First-principles data

Calculations on K5AuI4(100) surface in I4/mmm (9.8 Å thick film) with hybrid DFT (HSE06) yield a surface energy γ of 0.18 J m-2.

Calculations on the neutral point defect v_Al (site 1 of 5) in Al5P4As in Cm (50 atoms per supercell, pure elements as reference) with DFT (r2SCAN) (remark: doubtful: the run may have ended in a false, metastable or unconverged electronic or spin state) yield a formation energy of 5.12 eV.